| Crystal | Symmetry | Theory | Bulk elastic modulus [GPa] |
|---|---|---|---|
| Co6Sn2B | Fm-3m | r2SCAN | 167 |
| Ti2V3Tc4 | P-3m1 | r2SCAN | 231 |
| MnReO5 | P-1 | r2SCAN | 100 |
| B6AsP5 | C2 | r2SCAN | 165 |
| K2Cu7ZnS6 | Cmm2 | r2SCAN | 50 |
| MgBe10C4N2 | P-4m2 | r2SCAN | 191 |
| Au4Ti11N8 | R-3m | PBEsol | 222 |
| Mn6Si5 | Ibam | r2SCAN | 157 |
| AgRhS2 | R-3m | r2SCAN+rVV10 | 103 |
| CsIr10Zn4Al4As2 | P4/mmm | r2SCAN | 103 |
| ThSb3N | P21/m | LDA | 71 |
| FeAl8Mo7O24 | Cm | r2SCAN+U | 138 |
| Au5Al12Si | C2/m | r2SCAN | 114 |
| Zr6Cu3Bi2Sb7 | P-4m2 | r2SCAN | 95 |
| Li2Mg3Mo5N10 | R3m | r2SCAN | 215 |
| Ti2W3N6 | P63/mcm | r2SCAN | 286 |
| BaCoO2 | P3121 | r2SCAN+U | 91 |
| MgAuW3N5 | R3m | r2SCAN | 286 |
| CuAlSi2As4 | Pmn21 | r2SCAN | 81 |
| Sc3Zr7C9 | P1 | r2SCAN | 185 |
| CsZr4N5 | R3m | r2SCAN+rVV10 | 169 |
| Ti2BO | P-6m2 | r2SCAN | 225 |
| IrInSn | F-43m | r2SCAN | 127 |
| BaMgGa2 | I41/amd | r2SCAN+rVV10 | 33 |